In$_3$GaN$_4$ (I-42m), (112) slab by r2SCAN+rVV10 (remark: may be polar) -> E$_{surf}$ 2.45 J m⁻²
Zr$_6$In$_2$N (Fm-3m) by r2SCAN meta-GGA (remark: the magnetic order is undecided) -> total magnetic moment per atom 0.11 Bohr magnetons per atom
selenium dioxide (SeO$_2$) (Ama2) by DD-RSH-CAM with spin-orbit coupling -> theoretical energy gap 6.53 eV
Sr$_2$ThGe$_4$O$_{12}$ (P4/nbm) by r2SCAN meta-GGA -> G-modulus 52 GPa, Young's modulus (Y) 135 GPa